DFT results

a-Si₂₃As₂₇Se₅₀ (at.%) by r²SCAN (remark: a learned potential made the glass) -> zero-frequency dielectric constant 7.445
amorphous Si76P24 oxide by r²SCAN with HSE06's shift (remark: a learned potential made the glass) -> computed Tauc gap energy ET 8.030 eV, n (λ = 633 nm) 1.485
amorphous Al50Ba24Si18La8 oxynitride with 22% N by r²SCAN+rVV10 (remark: a learned potential made the glass) -> optical dielectric constant 3.23, zero-frequency dielectric constant 11.1
amorphous B36Ge34Si30 oxide by r²SCAN+rVV10 (remark: a learned potential made the glass; this method failed its lab check; its conductivities tend to be low) -> AF thermal conductivity at room temperature 0.562 W/(m·K), α(300 K) 0.332 mm²/s